With r²SCAN, we obtain for Ti$_2$AlN [#194] (MAX-phase structure, in tension along [2-1-10], other stresses relaxed) (remark: past the first instability in r2SCAN) a true stress at 20% elongation of 32.5 GPa, a true stress at 22.5% elongation of 34.1 GPa, a true stress at 25% elongation of 34.7 GPa and a true stress at 26.2% elongation of 34.4 GPa. Calculations on near-interface O interstitial in the o-HfO$_2$(100)/a-SiO$_2$ stack (1.2 Å into the amorphous SiO2 from interface 1, bonded to 2 O at charge +2, bonded to 1 Hf + 1 Si at charge -2, Fermi level at the VBM of orthorhombic HfO2, against O2 molecules) with HISS (remark: one site in one model; not converged with the cell's size; not checked against measurements) yield a formation energy for a defect charge of -2 of 7.13 eV. With LAK on r2SCAN geometries, we obtain for an O atom (bonded to 2 In and 1 Ga at 1.82 to 2.10 Å) in amorphous In-Ga-O with In:Ga = 1:2 (defect-free, quenched sample 8) (remark: such values missed their lab check; a learned potential made the glass) a ¹⁷O C_Q of 5.37 MHz. Calculations on a Zn$_{\mathrm{Al}}$ center in Ru$_2$Al$_3$ [#139] (the lowest of the inequivalent sites) with PBEsol on r2SCAN geometries (remark: not checked against measurements) yield a Zn impurity formation energy, referenced to bulk Zn and bulk Al of 1.16 eV. With RPBE on rescaled r2SCAN geometries, we obtain for the C-H pair (interstitial C and interstitial H) in Co [Fm-3m] (108-site supercell, 4.31 Å apart, sharing no host neighbours, C beside 6 Co, H beside 6 Co) (remark: not checked against measurements) an E$_b$ (positive if bound) of -0.005 eV. With HSE06-D3//r2SCAN+rVV10, we obtain for aniline adsorbed on GaAs(100)-(2×2), ending in As-S pairs (coverage 0.78 per nm², intact) (remark: not checked against measurements) an electronic adsorption energy ΔE$_{ads}$, exothermic negative of -0.82 eV. Calculations on the removal of one surface atom as GeF(g) on Ge(100)-(2×1) slab, one OH plus one H per dimer, every OH on the same row side, after F substitution of 2.3 OH per square nanometre (1.28 nm² cell) with rev-vdW-DF2//r2SCAN+rVV10 (remark: not checked against measurements; an upper bound) yield a removal energy at the easiest site found, with any ligands taken from the surface of 4.08 eV. With r2SCAN with half a core hole, we obtain for an O atom (neighbours Zn at 1.89 Å (which has 3 O), In at 2.20 Å (6 O), In at 2.23 Å (6 O), In at 2.25 Å (6 O)) in amorphous phase of In-Ga-Zn-O with 3:1:1 cation stoichiometry (defect-free, quenched sample 5, 1 eV broadening, energy scale calibrated to ZnO's measured peak) (remark: not checked against measurements; a learned potential made the glass) a σ$_{peak}$ (O K-edge absorption, 1st of 2 peaks) of 1.60 Mb and an O K-edge absorption cross section at the 2nd of 2 peaks of 1.01 Mb. Calculations on a Zn atom (bonded to 4 O; 3.61 Å from the defect) at an O vacancy (charge +2; the missing O was bonded to 2 In, 1 Ga and 1 Zn; nearest metals In at 2.1 Å, Zn at 2.3 Å, Ga at 2.5 Å, In at 2.7 Å and In at 3.4 Å) in amorphous phase of In-Ga-Zn-O with 4:2:3 cation stoichiometry with HSE06 on r2SCAN geometries (remark: such values missed their lab check; a learned potential made the glass) yield a zinc-67 quadrupolar coupling C_Q of 28.9 MHz. Calculations on an unsupported (010) film with a thickness of 0.64 nm, made of Cu$_3$Al [#59] (with the a axis shorter than b, 5 atomic layers, both faces Al/Cu-terminated, 300 K, current along [100]) with RPBE on rescaled r2SCAN geometries (remark: not checked against measurements) yield a ballistic electrical conductance per unit transverse length of 9.39 G₀/nm, a ballistic conductance per unit cross-sectional area of 1.11 ×10¹⁵ S/m², a (G$_{bal}$/A)/(G$_{bal}$/A)_bulk of 1.09 and an electrical conductivity normalized to the bulk value for the same constant relaxation time of 0.913. With DD-PBE0 on HSE06 geometries, we obtain for Ga$_{\mathrm{Mg}}$–H$_{\mathrm{i}}$ in periclase (MgO) (charge +1, spin 1/2, about C4v symmetry, nucleus: H with 1 O at 1.03 Å and 1 Ga at 1.70 Å, part of the defect and with the most spin) (remark: this charge is never the stable one) a ¹H Fermi contact coupling of 47.3 MHz, an axial component b of the ¹H hyperfine tensor (with A∥ = a + 2b) of 45.2 MHz and a Voronoi spin population of the atom of 0.269 electrons. Calculations on one He atom in La$_2$Si$_2$O$_7$ in the amorphous state (at one cell's lowest site, centred 2.96 Å from the nearest atom of the undisturbed glass, closest contact He to La 2.96 Å) with r2SCAN on r2SCAN+rVV10 geometries (remark: not checked against measurements; a learned potential made the glass) yield a ΔE$_{sol}$ (free gas → dissolved state, negative if exothermic) of 0.01 eV. Calculations on La$_{\mathrm{Zr}}$–W$_{\mathrm{Hf}}$ in ordered Hf$_{0.5}$Zr$_{0.5}$O$_2$ [#7] (polar orthorhombic phase, Hf and Zr in alternate (001) planes, charge 0, spin 1/2, about C1 symmetry, nucleus: La with 8 O at 2.29 to 2.89 Å, part of the defect, 3.74 Å from the atom with the most spin) with PBEsol on HSE06 geometries yield a Voronoi spin population of the atom of 0.001 electrons. With HSEsol, we obtain for Hf$_{\mathrm{Y}}$–V$_{\mathrm{O}}$ in C-type Y$_2$O$_3$ (in its lowest form at each charge) (remark: the supercell may bias an open shell's anisotropy; not checked against measurements) a (dE_f/dε_∥)_min over orientations, (001) biaxial strain, tension positive, q = 0 of 38 meV/%, an upper bound over defect orientations of the formation energy change per unit tensile biaxial strain in the (001) plane, defect charge 0 of 48 meV/%, a minimum ∂E$_{form}$/∂ε over orientations, uniaxial tension along [110] with lateral relaxation, charge state 0 of -5 meV/% and a maximum ∂E$_{form}$/∂ε over orientations, uniaxial tension along [110] with lateral relaxation, charge state 0 of 42 meV/%. With HSE06 on r2SCAN geometries, we obtain for an O atom (bonded to 3 Ga; 3.00 Å from the defect) at an O vacancy (charge +2; the missing O was bonded to 3 Ga; nearest metals Ga at 2.1 Å, Ga at 2.6 Å, Ga at 2.7 Å, Ga at 2.9 Å and Ga at 3.8 Å) in amorphous Ga-Zn-O with Ga:Zn = 5:1 (remark: such values missed their lab check; a learned potential made the glass; includes a lasting rearrangement of the glass) a ¹⁷O C_Q of 4.46 MHz. Calculations on In$_{\mathrm{Si}}$–Te$_{\mathrm{Si}}$ in diamond cubic Si (net spin 0 μB at charge +1 and 1 μB at charge 0) with HSE06 (remark: depends on the cell's size; such energies were too low in their lab check) yield a vertical optical ionization energy, electron to the conduction band, initial charge state 0 of 0.11 eV, a vertical emission energy for radiative capture of a hole by the defect in charge state 0 of 1.03 eV and a vertical excitation energy from the VBM to the defect level, initial charge state +1 of 1.09 eV.